Simulation summary

Pb4GeTe5 in I4, (110) surface, thickness t = 7.1 Å; HSE06 hybrid DFT; theoretical energy gap 1.67 eV
MgSn2As2 in R-3m, (11-20) surface, 8.1 Å film; DFT (PBEsol); theoretical energy gap 0.00 eV
CaTi2O4 in Cmcm, point defect Mo_Ti, 1 of 12 replaced; DFT (PBEsol); near-Fermi-level density of states (DOS, window half-width ≈ 0.4 eV) 0.387 states/eV per atom; total spin moment m_s of the cell 0.086 Bohr magnetons; maximum atom-resolved spin moment 0.394 Bohr magnetons
LaFe2Si, (11-20)-cut slab, film thickness ~8 Å, plane indexed on the ordered lattice, Os replacing the outermost Fe atoms; DFT (PBEsol); net magnetization 0.44 Bohr magnetons per atom
La5ScZn4, (110)-cut slab, thickness ≈ 8 Å, Cu substituted for the outermost Zn; r2SCAN meta-GGA; workfunction 2.81 eV
ordered HgS0.4Se0.6 in Cm; Stillinger-Weber (force field); bulk elastic modulus 58 GPa
WAl in Fd-3m, (001) surface, thickness t = 10.9 Å; r2SCAN meta-GGA (remark: doubtful); near-Fermi-level density of states (DOS, window half-width ≈ 0.2 eV) 0.542 states/eV per atom
Cr2ZrS4 in C2/m; PET-OMat-S (machine-learned potential); bulk elastic modulus 69 GPa
MoIr2 in I41/amd, (001) surface, thickness t = 17.3 Å; r2SCAN+SOC; workfunction 5.00 eV
Fe4Pd5 in I4/mmm, point defect Co_Fe, 1 of 12 replaced; r2SCAN+rVV10; near-Fermi-level density of states (DOS, window half-width ≈ 0.4 eV) 0.657 states/eV per atom; near-E_F spin polarization -57.32 %; total spin moment m_s of the cell 41.24 Bohr magnetons; maximum atom-resolved spin moment 3.325 Bohr magnetons
Nb4Sn3 in I4/mmm, (101) surface, 3.5 Å film; DFT (PBEsol); surface energy per unit area 1.83 J/m^2
Sr2Rh3Sn in R-3m, point defect Ba_Sr, 1 of 8 replaced; DFT (PBEsol); near-Fermi-level density of states (DOS, window half-width ≈ 0.4 eV) 0.640 states/eV per atom
NaLa2RuO6 in P21/c, Mg substituting for Na, 1 in 4; DFT (PBEsol) (remark: not the ground state); theoretical largest eigenvalue gap in the neighborhood of the Fermi level 0.216 eV; theoretical energy of the lowest unoccupied state relative to the highest occupied state 0.000 eV
ordered In0.75Al0.25Sb in C2/m, (100) surface, thickness t = 7.0 Å; DFT (PBEsol) (remark: doubtful); near-Fermi-level density of states (DOS, window half-width ≈ 0.2 eV) 0.306 states/eV per atom
1T-niobium(IV) telluride in P-3m1; rMS-RPBEl; near-Fermi-level density of states (DOS, window half-width ≈ 0.4 eV) 0.580 states/eV per atom
HfZrV2S8 in C2/m, two-dimensional crystal, 1L; HSE06+D3(BJ); maximum atom-resolved spin moment 1.073 Bohr magnetons
Ti2NbB4 in Immm, (010) surface, thickness t = 8.1 Å; HSE06 hybrid DFT (remark: doubtful: it includes the strain energy of another functional's geometry); surface energy per unit area 4.05 J/m^2
La3Co7Ga2 in C2/m, Hg substituting for Ga, 1 in 6; DFT (PBEsol); ΔE_sub 1.57 eV
V6WGe in Pm-3, Mn substituting for W, 1 in 4; r2SCAN meta-GGA; near-Fermi-level density of states (DOS, window half-width ≈ 0.4 eV) 0.859 states/eV per atom
MnFe4 in Fmmm; DFT (PBEsol); atomic volume 10.8 A^3/atom
Y2Sc5N7 in C2/m; DFT (PBEsol); atomic volume 12.1 A^3/atom
Ni4Co4Si3Ge in Pm; DFT (PBEsol); near-Fermi-level density of states (DOS, window half-width ≈ 0.4 eV) 0.809 states/eV per atom
Mn2Ga5, (100)-cut slab, thickness ≈ 9 Å, Sn substituted for the outermost Ga; DFT (PBEsol); net magnetization 0.62 Bohr magnetons per atom
InAl4PAs4 in Cm, (010) surface, thickness t = 8.1 Å; HSE06 hybrid DFT; VBM depth below vacuum 5.82 eV